Simulation summary

PBE predicts that DyIrSb in P-62m, hexagonal has a theoretical density of 12.34 g/cc, an energy relative to competing phases of 22 meV/atom and a N(E_F) of 0.60 per eV per atom.
r²SCAN gives Fe6Rh2N in I4/mmm, tetragonal a total magnetic moment per atom of 2.18 μ_B/atom.
r²SCAN gives MnCoRhSb in F-43m, cubic an incompressibility of 173 GPa.
HSE06 predicts that BaPb(CO3)2 in Pm, monoclinic has a calculated band gap of 5.19 eV.
r²SCAN gives GdMg4Pd3Ag2 in P2/m, monoclinic a total magnetic moment per atom of 0.00 μ_B/atom.
r2SCAN+U predicts that Cs4Mn2F11 in I4mm (remark: the magnetic order is undecided) has a largest local moment of 3.23 μ_B, a J_s of 0.23 T and a FM stabilisation energy against the most favourable competing order of 0.0 meV per magnetic atom.
r2SCAN+rVV10 gives BiZnPd2O6 in Cccm, orthorhombic a cell volume per atom of 11.9 Å3/atom.
r2SCAN+U+rVV10 gives CsCrVCl6 in P3m1, trigonal a calculated band gap of 1.17 eV.
r²SCAN gives YFe2GaC in Cmcm a calculated band gap of 0.00 eV.
PBEsol gives Zr2Fe3Ni9P7 in P-6, hexagonal a cell volume per atom of 11.5 Å3/atom.
PBE gives Tl2MoO4 in C2 a formation enthalpy of -1.58 eV atom⁻¹.
r²SCAN gives Mg2Ni5CuB in I4/mmm, tetragonal an energy relative to competing phases of 19 meV/atom.
r2SCAN+U gives KNd2NiO5 in P21/c, monoclinic a formation enthalpy of -2.61 eV atom⁻¹.
r2SCAN+rVV10 predicts that Y3CBr3 in R-3, rhombohedral has a cell volume per atom of 25.6 Å3/atom.
HSEsol predicts that Fr2AgTaS4 in Fddd, orthorhombic has a calculated smallest direct gap of 3.60 eV, a calculated fundamental gap including spin–orbit effects of 3.41 eV, a theoretical density of 5.39 g/cc and an energy relative to competing phases of -48 meV/atom.
PBE gives Nb5SiB4 in Pmmn, orthorhombic a total magnetic moment per atom of 0.00 μ_B/atom.
PBE gives K2MnCrSe4 in I-4, tetragonal a cell volume per atom of 30.0 Å3/atom.
r²SCAN gives YbNi2 in Fd-3m a total magnetic moment per atom of 0.21 μ_B/atom.
PBE gives Ce3Tl in Pm-3m, cubic a total magnetic moment per atom of 0.87 μ_B/atom.
HSE06 predicts that Sr3MgPbSn in Pmc21, orthorhombic has a cell volume per atom of 34.4 Å3/atom.
r²SCAN predicts that Mn2FeGe in Cmcm, orthorhombic has a cell volume per atom of 12.9 Å3/atom.
r²SCAN gives LiOs2 in P-3m1, trigonal a theoretical density of 14.98 g/cc, a cohesive energy of 5.64 eV atom⁻¹ and a N(E_F) of 0.81 per eV per atom.
r2SCAN+rVV10 predicts that BaTe in F-43m, cubic has a formation enthalpy of -1.73 eV atom⁻¹. Experimentally, BaTe (Fm-3m) has a formation enthalpy of -64.4 kcal/mol, or -1.4 eV/atom (298 K).
r2SCAN+U predicts that CsNiO2 in C2/m, monoclinic has an energy relative to competing phases of -4 meV/atom.